Computed values

Hf2 S9 Se1 Sn3 (Cm), two-dimensional (2D) nanosheet, 1 layer by HSE06+D3(BJ) -> calculated band gap 1.85 eV